Calculated properties

rev-vdW-DF2 gives the reaction Al(acac)(CH3)* → Al(acac)* + CH3* on Ru(0001) (acac: acetylacetonate) (remark: this method missed its lab check) an activation barrier relative to the adsorbed reactant of 0.86 eV.